First-principles data

| crystal | symmetry | case | theory | remark | surface energy [J m⁻²] |
|---|---|---|---|---|---|
| Cs3VO2S2 | Imm2 | (100) surface, 16.3 Å film | PBEsol+U | doubtful: it includes the strain energy of another functional's geometry | 0.09 |